Simulation summary

rhombohedral barium bismuth iodide (Ba2BiI) (space group R-3m) by PBEsol-1/2 → direct–fundamental bandgap difference ΔEg (PBEsol-1/2) 0.06 eV